Computed values

r2SCAN+SOC predicts that W2Mo4AlGa [P-1] (P-1 order) has a density of states N(E) averaged over approximately EF ± 0.4 eV of 0.419 states/eV per atom.

rSCAN gives MoWPt4Si6 [Pm, monoclinic] (-2% biaxial strain parallel to (001)) a density of states N(E) averaged over approximately EF ± 0.4 eV of 0.205 states/eV per atom.

rVV10 predicts that NbVS2Se2 [P-3m1, trigonal] (ferromagnetic) has a density of states N(E) averaged over approximately EF ± 0.4 eV of 0.620 states/eV per atom, a spin polarization near the Fermi level of 13.25 % and a largest local magnetic moment (spin contribution) of 0.801 μB.

HSE06 hybrid DFT gives Yb3Ag2HgGe3 [Imm2, orthorhombic] a density of states N(E) averaged over approximately EF ± 0.4 eV of 0.552 states/eV per atom.